Computed values

We ran rev-vdW-DF2 on the band of the Hf-O stretch of OH bonded to Hf (mixed with the symmetric Al-O stretch of OH bonded to two Al and Hf; one mode per cell) at the reacting site after the step O-HfCl3* + H2O → O-HfCl2(OH)* + HCl (earlier: HfCl4 binds at O-H and loses Cl as HCl) on hydroxylated α-Al<sub>2</sub>O<sub>3</sub>(0001) surface with 15.3 bridging OH groups per nm² (computational cell 1.4 nm² in area) (remark: the product may have lower forms) and found that its average bond length for the stretching mode is 1.984 angstrom. When the band of the O-H stretch of weakly hydrogen-bonded OH bonded to Si (the lower in wavenumber of 2 such; one mode per cell) at the reacting site before the step O-SiMe3* + HfCl4 → O-HfCl3* + SiMe3Cl (earlier: SiMe3(NMe2) binds at O-H and loses NMe2 as HNMe2) on alpha-cristobalite SiO<sub>2</sub> (101) surface carrying 4.9 × 10¹⁴ single silanols/cm² (computational cell 1.6 nm² in area) is calculated with rev-vdW-DF2, the average bond length for the stretching mode is 0.981 angstrom. We ran rev-vdW-DF2 on the band of the Hf-N stretch of N bonded to two C and Hf (mixed with the rock of CH3 bonded to N; symmetric N-C stretch of CH3 bonded to N; 2 modes per cell) at the reacting site after the step Si-H* + HfCp(NMe2)3 → Si-Hf(C5H5)(NMe2)2* + HNMe2 on Si(100)-(2×1), with one H on each dimer atom (1.2 nm² cell) (remark: the product may have lower forms) and found that its average bond length for the stretching mode is 2.027 angstrom. We ran GGA-PBEsol on the band of the symmetric C-H stretch of CH3 bonded to C (mixed with the symmetric C-H stretch of CH2 bonded to two C; one mode per cell) at the reacting site after the step O-H* + Si(nPr)Cl3 → O-Si(nPr)Cl2* + HCl on hydroxylated monoclinic HfO2(-111), with 2.3 terminal OH and 2.3 bridging OH per nm² (1.3 nm² cell) (remark: the product may have lower forms) and found that its average bond length for the stretching mode is 1.104 angstrom. We ran GGA-PBEsol on the band of the C-H stretch of CH3 bonded to O (the 3rd highest in wavenumber of 3 such; one mode per cell) at the reacting site before the step OMe* + H* → MeOH (earlier: MeOH dissociates at a bond to H) on Ir(111) (clean) (computational cell 1.0 nm² in area) and found that its average bond length for the stretching mode is 1.146 angstrom. We ran GGA-PBEsol on the band of the antisymmetric N-H stretch of hydrogen-bonded NH2 bonded to Si (2 modes per cell) at the reacting site before the step N-H* + SiMe3(NMe2) → N-SiMe3* + HNMe2 on NH<sub>2</sub>/NH-terminated β-Si<sub>3</sub>N<sub>4</sub>(10-10) (4.5 NH<sub>2</sub> nm⁻², 4.5 NH nm⁻²) (computational cell 1.3 nm² in area) and found that its average bond length for the stretching mode is 1.027 angstrom. We ran GGA-PBEsol on the band of the Si-O stretch of OH bonded to Hf and Si (2 modes per cell) at the reacting site after the step O-H* + HfCl4 → O-HfCl3* + HCl on 4H-SiC(0001) with one Si–OH bond at every outermost Si atom (computational cell 1.0 nm² in area) (remark: an idealized termination; the product may have lower forms) and found that its average bond length for the stretching mode is 1.705 angstrom. When the band of the Ga-O stretch of OH bonded to Ga (6 modes per cell) on GaAs(110), with one OH on each top Ga and one H on each top As (1.4 nm² cell) is calculated with GGA-PBEsol, the average bond length for the stretching mode is 1.820 angstrom. When the band of the Ga-O stretch of OH bonded to Ga (the lower in wavenumber of 2 such; one mode per cell) at the reacting site before the step O-H* + Si(OEt)4 → O-Si(OEt)3* + EtOH on amorphous InGaZnO<sub>4</sub> surface with 6.9 OH groups per nm² (computational cell 1.2 nm² in area) is calculated with rev-vdW-DF2 (remark: one small patch, and a learned potential made the glass), the average bond length for the stretching mode is 1.840 angstrom. When the band of the Al-N stretch of NH2 bonded to Al and Hf (one mode per cell) at the reacting site after the step N-H* + Hf(NMe2)4 → N-Hf(NMe2)3* + HNMe2 on AlN(10-10), with one NH2 on each top Al and one H on each top N (0.9 nm² cell) is calculated with rev-vdW-DF2 (remark: the product may have lower forms), the average bond length for the stretching mode is 1.884 angstrom. We ran r²SCAN+rVV10 on the band of the O-C stretch of CH2 bonded to O and Ru (mixed with the wag of CH2 bonded to O and Ru; one mode per cell) at the reacting site after the step OMe* → H2C=O* + H* (earlier: OMe is adsorbed alone) on Ru(0001) (clean) (computational cell 1.0 nm² in area) (remark: the product may have lower forms) and found that its average bond length for the stretching mode is 1.398 angstrom, its axial component of the bond's Cartesian interatomic force constant is 19.4 eV/Å² and its weight of the assigned motion in the band is 72 %. When the band of the symmetric C-H stretch of CH3 bonded to Pt (one mode per cell) at the reacting site after the step Pt(MeCp)Me3 → Pt(MeCp)Me2* + Me* on Mo(110) (clean) (computational cell 1.1 nm² in area) is calculated with GGA-PBEsol (remark: other bonds also changed, which the equation doesn't show; the product may have lower forms), the average bond length for the stretching mode is 1.105 angstrom. We ran GGA-PBEsol on the band of the antisymmetric N-C stretch of CH3 bonded to N (mixed with the rock of CH3 bonded to N; the higher in wavenumber of 2 such; one mode per cell) at the reacting site before the step SiMe3* → SiMe2* + Me* (earlier: SiMe3(NMe2) dissociates at its bond to NMe2) on Al(111) (clean) (computational cell 1.1 nm² in area) and found that its average bond length for the stretching mode is 1.467 angstrom.